Computed values

## Na4Si2S5 (P-1)
DFT-r2SCAN results
shortest Si–S bond length: 2.10 Å
shortest Na–S bond length: 2.79 Å

## Sr4RhAg2 (C2/m)
DFT-r2SCAN results
Ag–Ag nearest-neighbor distance: 2.89 Å
shortest Sr–Rh bond length: 2.92 Å

## barium calcium carbonate (BaCa(CO₃)₂) (P2₁/m)
DFT-r2SCAN results
shortest C–O bond length: 1.27 Å
shortest Ca–O bond length: 2.31 Å
shortest Ba–O bond length: 2.74 Å

## titanium ditelluride (TiTe₂) (P6₃mc)
r2SCAN+rVV10 results
shortest Ti–Te bond length: 2.76 Å

## Ti₃Ge (Cmcm)
DFT-r2SCAN results
shortest Ti–Ge bond length: 2.74 Å
Ti–Ti nearest-neighbor distance: 2.76 Å

## Ba₃In₂Al (P2₁/c)
DFT-r2SCAN results
shortest In–Al bond length: 2.77 Å
shortest Ba–In bond length: 3.50 Å

## C20H22Br2N2O2 (P-1)
r2SCAN+rVV10 results
shortest H–O bond length: 0.98 Å
shortest C–H bond length: 1.08 Å
shortest C–N bond length: 1.33 Å
C–C nearest-neighbor distance: 1.36 Å
shortest H–Br bond length: 2.31 Å

## (NO₂)IrF₆ (Cmmm)
r2SCAN+rVV10 results
shortest N–O bond length: 1.12 Å
shortest Ir–F bond length: 1.85 Å

## ScZr₃In (Cmcm)
DFT-r2SCAN results
shortest Zr–In bond length: 3.10 Å
Sc–Sc nearest-neighbor distance: 3.12 Å
Zr–Zr nearest-neighbor distance: 3.12 Å

## Cs₄SrSn₃Br₁₂ (Im-3m)
r2SCAN+rVV10 results
shortest Sn–Br bond length: 2.88 Å
shortest Sr–Br bond length: 2.94 Å
shortest Cs–Br bond length: 4.12 Å

## Ba₄Cu₃Zn (Pmm2)
DFT-r2SCAN results
Cu–Cu nearest-neighbor distance: 2.47 Å
shortest Cu–Zn bond length: 2.51 Å
shortest Ba–Cu bond length: 3.24 Å
shortest Ba–Zn bond length: 3.38 Å

## YZn₂P₂ (P-3m1)
DFT-r2SCAN results
shortest Zn–P bond length: 2.42 Å
shortest Y–P bond length: 2.90 Å

## CdNpVO₆ (C2/c)
r2SCAN+U results
shortest V–O bond length: 1.71 Å
shortest Np–O bond length: 1.85 Å
shortest Cd–O bond length: 2.20 Å

## Sc₅AgAu₄ (P4/mmm)
DFT-r2SCAN results
shortest Sc–Au bond length: 2.91 Å
shortest Sc–Ag bond length: 2.96 Å

## L12 NbZn₃
DFT-r2SCAN results
shortest Nb–Zn bond length: 2.76 Å

## ZrPt₃Zn₂ (P-3m1)
DFT-r2SCAN results
shortest Pt–Zn bond length: 2.50 Å
shortest Zr–Pt bond length: 2.77 Å

## Cu₃Ga₃Te₄Se₂ (C2)
r2SCAN+rVV10 results
shortest Cu–Se bond length: 2.40 Å
shortest Ga–Se bond length: 2.46 Å
shortest Cu–Te bond length: 2.54 Å

## Ag₇Te₃S (Cm)
DFT-r2SCAN results
shortest Ag–S bond length: 2.59 Å
shortest Ag–Te bond length: 2.76 Å

## CdMnTeO6 (P-31c)
r2SCAN+U results
shortest Mn–O bond length: 1.90 Å
shortest Te–O bond length: 1.93 Å
shortest Cd–O bond length: 2.32 Å

## YMnSiN (P4/nmm)
DFT-r2SCAN results
shortest Si–N bond length: 1.76 Å
shortest Y–N bond length: 2.30 Å
shortest Mn–Si bond length: 2.35 Å

## Rb₂ZnSeS (P2₁/m)
r2SCAN+rVV10 results
shortest Zn–S bond length: 2.17 Å
shortest Zn–Se bond length: 2.46 Å
shortest Rb–S bond length: 3.19 Å

## monoclinic potassium hexachlorostannate
r2SCAN+rVV10 results
shortest Sn–Cl bond length: 2.44 Å
shortest K–Cl bond length: 3.16 Å

## CsC₃N₃Se₃ (C2/c)
r2SCAN+rVV10 results
shortest C–N bond length: 1.16 Å
shortest C–Se bond length: 1.81 Å
shortest Cs–N bond length: 3.15 Å

## Nb₃V₃Sb₂ (Pmm2)
DFT-r2SCAN results
V–V nearest-neighbor distance: 2.51 Å
shortest Nb–V bond length: 2.54 Å
Nb–Nb nearest-neighbor distance: 2.58 Å
shortest V–Sb bond length: 2.83 Å